Calculated properties

A vacancy of O next to a vacancy of O in cubic Y2O3 (space group Ia-3) (charge -1, spin 1/2, about C2 symmetry, nucleus: Y with 5 O at 2.28 to 2.31 Å, 3.96 Å from the atom with the most spin, mean of 2 alike) was studied in DD-PBE0 on HSE06 geometries (remark: hardly checked against measurements for such a metal; the orbital term is left out, and may be large; the isotropic part lacks core polarization), where its ⁸⁹Y Fermi contact coupling a_iso equals -39.3 MHz and its Y-89 axial HFCC b (A∥ = a_iso + 2b) equals -2.12 MHz.